compound  case  theory  remark  quadrupole coupling C_Q of ¹⁷O [MHz]
melt-quenched amorphous InGaZnO₄ (quench rate 270 K/ps)  O atom (bonded to 2 In, 1 Ga and 1 Zn; 3.00 Å from the defect) at interstitial H (charge +1; as a hydroxyl; nearest metals Zn at 2.6 Å, Ga at 2.7 Å, In at 2.7 Å, Zn at 2.7 Å and Zn at 2.8 Å)  HSE06 on r2SCAN geometries  such values missed their lab check; a learned potential made the glass  -2.63